{"formula": "SOCl2", "sg": "C2", "xc": "r2SCAN+D4", "net magnetic moment μ [μB/atom]": 0.00}